Compound & Symmetry & System & Method & Remark & Result \\
\hline
perovskite SrTiO3 with 4 Ba for Sr in 8 formula units & - & one quasi-random cell, (110) film at 0% biaxial strain, space group Cc, pseudocubic axes a ≤ b, single domain at 0 K and fixed strain & DFT (LDA) & the same calculation in r2SCAN+rVV10 missed its lab check; for one orientation of the dopants; seems to include a switch that may be irreversible; the cell is polar, so this may be a frozen ferroelectric's response; omits the quantum motion that keeps real SrTiO3 non-polar & large-signal out-of-plane permittivity over ±1 MV/cm 293; out-of-plane induced polarization at 1 MV/cm (stiffer sense) 9.48 μC cm⁻²; electrostatic energy density stored at 1 MV/cm in the dielectrically stiffer direction along the film normal 4.08 J/cm³ \\
the reaction Al(CH3)3* → Al(CH3)2* + CH3* on Al-terminated γ-TiAl(110) precovered with 17.5 F per nm² & - & 1.37 nm² cell & harmonic transition-state theory on rev-vdW-DF2 & this method missed its lab check on clean surfaces' barriers; the surface itself rearranges; the layer rearranges into a lower form than its reference; the layer has a lower arrangement that the search missed; the barrier may be too high, as the path starts above the reactants' lowest state; the search may have missed a lower arrangement of the layer; may include a further rebuilding of the surface & log10 of the site-normalized backward rate constant in s⁻¹ at unit coverages, 300 °C -4.3 \\
cation-deficient rocksalt ZnO with 4.17% Si and 4.17% compensating vacancies on the cation sublattice & - & stress-free, one quasi-random Zn44Si2O48 cell & r2SCAN+rVV10 & - & mean q_B(Zn) 1.34 e; mean q_B(Si) 3.29 e; mean q_B(O) -1.36 e \\
adsorbate-free cubic-phase TaN(100) with structural distortion & - & surface Ta atom (bonded to 5 N, and to O of the adsorbate; 0.4 Å below the adsorbate-free surface's top heavy atom) beside intact adsorbed OH, coverage 0.65 per nm² & r2SCAN ΔSCF on r2SCAN+rVV10 geometries & its lab check passed, but had no case like this; the thin slab distorts; the surface is metastable, as it has a lower form; the slab is probably too thin, so it may be 0.4 eV off; its calibration, in a metal, may not carry over & Ta 4f7/2 core-level binding energy relative to E_F (calibrated against one experimental peak) 24.31 eV \\
beta-gallium oxide & C2/m & Cr incorporated on the Ga sublattice, charge +3, on the Ga site with 4 O at 1.84 to 1.87 Å, atom: Ga with 6 O at 1.88 to 2.37 Å, 3.6 Å from the defect & r2SCAN ΔSCF & such values missed their lab check, which had only other elements & Ga 2p binding energy shift with respect to the corresponding site in the pristine bulk 1.09 eV; Ga 2p binding energy minus its site-averaged value in the defect-free lattice 1.04 eV; Ga 2p BE shift due to initial-state effects, relative to the same lattice site in the pristine bulk 1.13 eV; final-state contribution to the Ga 2p core-level shift relative to the same site in the perfect crystal -0.04 eV \\
splitting of surface-bound H2O2 into 2 surface-bound OH fragments on the (110) face of molybdenum already carrying 4.5 N(CH3)2 per square nanometer & - & 1.12 nm² cell & harmonic transition-state theory on optB88-vdW//rev-vdW-DF2 & the same calculation in rev-vdW-DF2 missed its lab check on clean surfaces' barriers; the layer rearranges into a higher form than its reference, and a lower one may exist; any barrier to entering the layer is left out; only an estimate, as no saddle converged & log10 of the reactive sticking probability at 300 °C, assuming no blocking by the layer 0.0 \\
amorphous In-Ga-Zn oxide (In:Ga:Zn = 2:1:2) & - & H atom (of a hydroxyl; nearest O at 1.000 and 1.67 Å; its O has Ga at 2.00 Å (which has 5 O), In at 2.13 Å (5 O), In at 2.47 Å (5 O)) at interstitial H (charge +1; as a hydroxyl; nearest metals Zn at 2.5 Å, Ga at 2.5 Å, Zn at 2.5 Å, In at 2.7 Å and In at 2.7 Å) & HSE06 on r2SCAN geometries & such values missed their lab check, which had only other elements; a learned potential made the glass; includes a lasting rearrangement of the glass & C_Q(²H) 0.194 MHz; quadrupolar asymmetry parameter η_Q 0.05 \\
Zn2SnO4 & P4122 & In on Sn's site & DFT-r2SCAN & - & number of unpaired electrons in the +1 charge state 0.0; number of unpaired electrons in the 0 charge state 1; number of unpaired electrons in the -1 charge state 0.0 \\
boron nitride & F-43m & Pb incorporated on the B sublattice & DFT-HSE06 & a further charge may be stable; this method missed its lab check & maximum stable charge state 1 e; minimum stable charge state 0.00 e \\
Nb4N3 & I4/mmm & bound Cl–vacancy pair, with the vacancy on the N site,, the lowest of the inequivalent N sites, Cl next to 6 Nb and 8 N, including the vacancy's formation, Cl taken from HCl with release of H2, removed N referred to the pure element & DFT-r2SCAN & not checked against measurements & solution energy E_sol excluding zero-point energy 5.11 eV; E_sol (with ZPE) 5.12 eV \\
hydrolytic cleavage of the silicon–oxygen bond of the SiO2 model compound SiF3-OSi(OH)3 by H2O in an aqueous medium & - & 1 further explicit water, in pure water, associative path & ωB97M-V/SMD//B3LYP-D4 & this method missed its lab check; the change with temperature is unreliable; the vibrations don't confirm a saddle & ΔG‡ at 80 °C (maximum rise in G from the reactants or any prior minimum) 58.7 kJ mol⁻¹; log10 of the Eyring rate constant per bond (s⁻¹) in pure water at 80 °C 4.2; ΔG‡ at 160 °C (maximum rise in G from the reactants or any prior minimum) 72.3 kJ mol⁻¹; log10 of the Eyring rate constant per bond (s⁻¹) in pure water at 160 °C 4.2 \\
amorphous ternary oxide containing indium and zinc in a mole ratio of 1 to 2 & - & O atom (neighbours Zn at 1.86 Å (which has 4 O), In at 2.04 Å (6 O), In at 2.17 Å (5 O); 2.55 Å from the defect) at interstitial H (charge -1; as H on metal; nearest metals In at 1.9 Å, In at 2.0 Å, Zn at 2.8 Å, In at 2.9 Å and Zn at 3.1 Å) & DFT-r2SCAN & not checked against measurements; a learned potential made the glass; usually not the lowest form at this charge; without the cell's charged background, about 0.2 eV higher per unit of positive charge; with the core hole its sign may differ & initial-state contribution to the O 1s binding energy shift from the average over O atoms in the defect-free film -0.54 eV; O 1s binding energy shift without final-state effects, relative to the same atom in the absence of the defect -0.87 eV \\
bixbyite scandium oxide & - & Sc-vacancy-assisted migration of Sc-site Hf, path: the lowest for long-range travel, charge -2 & DFT-r2SCAN & a rival form or path lies close; not checked against measurements & diffusion barrier at -1.5% volume change under isotropic (hydrostatic) strain 3.112 eV; diffusion barrier at +1.5% volume change under isotropic (hydrostatic) strain 3.225 eV; E_m at -2% biaxial (001) in-plane strain, most favourable orientation 2.776 eV; E_m at +2% biaxial (001) in-plane strain, most favourable orientation 2.908 eV; lowest migration barrier over all orientations with uniaxial stress along [110] giving -1% strain 3.084 eV; lowest migration barrier over all orientations with uniaxial stress along [110] giving +1% strain 3.120 eV \\
adsorbed Si3H8 → adsorbed SiH3SiHSiH3 + adsorbed H on Ni/Si-terminated NiSi(111) bearing 1.9 acac ligands per nm² & - & 1.54 nm² cell, acac: acetylacetonate & harmonic transition-state theory on optB88-vdW//rev-vdW-DF2 & the same calculation in rev-vdW-DF2 missed its lab check on clean surfaces' barriers & log10 of the site-normalized backward rate constant in s⁻¹ at unit coverages, 300 °C 4.1 \\
(V_S + 2F) defect near the interface of amorphous HfO2 with a MoS2 monolayer & - & 1.5 Å into the monolayer MoS2 from interface 1 & HISS & one site in one model; one charge is only metastable; the same calculation in HSE06 missed its lab check & E_t − E_V (-1/-2, ML MoS2) 2.23 eV; E_t − E_V (-2/-3, ML MoS2) 2.41 eV \\
cubic indium phosphide & F-43m & defect pair of O incorporated on the P sublattice and O incorporated on the P sublattice, charge +1, spin 1/2, about Cs symmetry, nucleus: P with 4 In at 2.55 to 2.58 Å, 6.14 Å from the atom with the most spin & DD-PBE0 on HSE06 geometries & this charge is never the stable one & atomic spin population (Voronoi partitioning) 0.010 electrons \\
zinc-blende BP & F-43m & interstitial Au & r2SCAN with HSE06 band edges & a lower state may be missing & maximum stable charge state 1 e; minimum stable charge state -1 e \\
ligand-exchange pathway from SiH2I2 + SiF4 to SiHFI2 + SiHF3 in the gas phase & - & - & ωB97X-D3(BJ) & - & molar reaction entropy Δ_rS at T = 298 K and p = 1 bar 19.4 J/(mol K); ZPE contribution to the enthalpy of reaction 0.6 kJ mol⁻¹ \\
α-AlF3(01-12) at its sixfold site & - & ligand transfer F* + HBr → Br* + HF, which hands Br to a top Al atom (originally bonded to 6 F), 1.92 nm² cell & HSE06-D3(BJ)//r2SCAN+rVV10 & not checked against measurements & adsorption energy of the unreacted molecule (negative = exothermic) -0.92 eV; E_rxn, isolated reactants to isolated products 0.24 eV; ΔE from separated reactants to adsorbed products, prior to desorption -1.14 eV; desorption energy of the volatile product 1.37 eV \\
bare GaAs(110) & - & intact adsorbed hexafluorobutadiene, coverage 0.74 per nm² & r2SCAN on r2SCAN+rVV10 geometries & - & ΔVL on adsorption with respect to the adsorbate-free substrate 0.51 eV \\
supported Co_6 cluster on bare IrO2(110) & - & lowest form found, unreacted with the surface & r2SCAN+rVV10 & this method missed its lab check; may include a change of the surface itself; rests on an intact structure that is metastable against reacting with the surface; the thin slab distorts & energy to split into supported clusters of 3 and 3 atoms 0.17 eV \\
the reaction Al(Me-amd)Cl2* → AlCl2* + Me-amd* on Al/Ru-terminated RuAl(110) & - & Me-amd: N,N'-dimethylacetamidinate & harmonic transition-state theory on RPBE//rev-vdW-DF2 & - & log10 of the forward rate coefficient in s⁻¹ at 200 °C 8.2; log10 of the forward rate coefficient in s⁻¹ at 300 °C 8.8; log10 of the forward rate coefficient in s⁻¹ at 400 °C 9.2; log10 of the site-normalized backward rate constant in s⁻¹ at unit coverages, 300 °C 6.4; common logarithm of the reaction probability per molecule striking the surface from the gas at 300 °C -10.1 \\
Zr(C2H5)Cl3 adsorbed on Al-terminated D023-ZrAl3(110) & - & - & r2SCAN+rVV10//rev-vdW-DF2 & the same calculation in rev-vdW-DF2 missed its lab check & formation energy referenced to solid Zr and gas-phase CH4, HCl and H2 -5.43 eV \\
cubic yttrium oxide & - & defect pair of an O vacancy and an Y vacancy, charge 0, spin 1/2, on the Y site with 6 O at a mean 2.28 Å, about C1 symmetry, nucleus: Y with 6 O at 2.19 to 2.32 Å, 2.28 Å from the atom with the most spin & DFT-HSE06 & this charge is never the stable one; the isotropic part lacks core polarization & ⁸⁹Y Fermi contact coupling a_iso 7.58 MHz; A_dip(⁸⁹Y) (A∥ = A_iso + 2A_dip) 0.19 MHz \\
In-Ga-Zn oxide (amorphous, 2:1:1 metal atomic ratio) & - & O atom (bonded to 2 Ga and 2 Zn at 1.87 to 2.31 Å), defect-free, quenched sample 8 & LAK on r2SCAN geometries & such values missed their lab check; a learned potential made the glass & ¹⁷O quadrupolar coupling constant C_Q -2.86 MHz \\
Si–N scission by OH⁻(aq) at Si(NH2)2-NH in cyclo-Si(NH2)2NH(SiH2NH)3 (Si3N4 cluster model) & - & 3 further explicit waters, etchant at 1 mol/L, associative path & ωB97M-V/SMD//B3LYP-D4 & this method missed its lab check; the change with temperature is unreliable; ωB97M-V's Si-N barriers are far below those from measured etch rates & ΔG‡ at 80 °C (maximum rise in G from the reactants or any prior minimum) 85.9 kJ mol⁻¹; decadic logarithm of the Eyring–Polanyi rate per bond in s⁻¹ at 80 °C with etchant at 1 mol dm⁻³ 0.2 \\
W-doped Zn2SnO4 (P4122), 6.25% W_Zn, 1.5×10²¹ cm⁻³ & - & periodic array of neutral dopants, site beside 6 O, at the undoped r2SCAN lattice, site symmetry 2, no spin-orbit coupling & TASK on r2SCAN geometries & the same calculation in HSE06 missed its lab check & Fermi level position above the VBM 4.171 eV; optical band gap widening 1.267 eV; conduction-electron optical mass m_opt 0.500 m₀; ω_p (unscreened) 2.06 eV \\
hydroxylated (101) face of α-cristobalite SiO2 with 4.9 OH nm⁻² present as single silanols & - & band of the Hf-O stretch of O bonded to Hf and Zn (mixed with the motion of the slab's own bonds; one mode per cell) at the reacting site after the step Hf-O-H* + ZnEt2 → Hf-O-ZnEt* + C2H6 (earlier: HfCl4 binds at O-H and loses Cl as HCl, then H2O replaces the grafted group's Cl with OH, releasing HCl (three times)), 1.6 nm² cell & DFT-PBEsol & such values missed their lab check in r2SCAN+rVV10; another conformer than in r2SCAN+rVV10; the product may have lower forms; less sure, as it couples to atoms that were held & harmonic vibrational wavenumber ν̃ 655 1/cm \\
HfZrO4 & Pc & Sc on Hf's site next to Ta on Hf's site, polar orthorhombic phase, Hf and Zr in alternate (001) planes, charge +1, spin 1/2, about C1 symmetry, nucleus: Ta with 7 O at 1.92 to 2.24 Å, part of the defect, 4.35 Å from the atom with the most spin & DD-PBE0 on HSE06 geometries & transition-metal guests' couplings missed their lab check; the PAW potential made test molecules' isotropic parts too large; the isotropic part lacks core polarization & isotropic hyperfine coupling constant of ¹⁸¹Ta 1.38 MHz \\
gas-phase ion-pair formation e⁻ + GeEtCl3 → GeCl3⁻ + C2H5⁺ + e⁻ & - & - & CCSD(T)//ωB97X-D3(BJ) & not checked against measurements & thermochemical reaction threshold ΔE(0 K) 7.60 eV \\
W & Im-3m & In on W's site at the ⟨100⟩ edge dislocation, Burgers vector ⟨100⟩, line along ⟨011⟩, glide plane (011), one defect per 8.9 Å of line & DFT-PBEsol & - & shortest interatomic distance to In at the core 2.68 Å; Löwdin Q(In), core site -0.74 e; distance of the lowest-energy site from the dislocation core centre 1.4 Å; ΔV/V (Voronoi) of its most favorable site in the clean core 24.5 % \\
baddeleyite-type hafnium oxide & - & defect pair of In incorporated on the Hf sublattice and Nb incorporated on the Hf sublattice, charge -1, spin 1/2, about C1 symmetry, nucleus: Nb with 7 O at 1.94 to 2.27 Å, part of the defect and with the most spin & DFT-HSE06 & not checked against measurements & ⁹³Nb quadrupolar coupling constant (C_Q) 120 MHz; electric field gradient asymmetry parameter 0.35 \\